First-principles data

Within r²SCAN with spin-orbit coupling, titanium germanide (TiGe) in Pnma is found to have a k-space separation of the Weyl nodes closest to the Fermi level (r2SCAN) of 0.00 Å⁻¹.